| crystal | symmetry | case | functional | remark | result |
|---|---|---|---|---|---|
| nickel monoaluminide(001) surface | P2<sub>1</sub>3, cubic | 9.3 Å thick layer | GGA-PBE | - | E<sub>surf</sub> 1.77 J/m^2 |
| WPCl | - | neutral point defect W<sub>P</sub> in a sheet, 36-atom supercell, referenced to the pure elements | LDA | doubtful: it includes the strain energy of another functional's geometry | formation enthalpy 3.14 eV |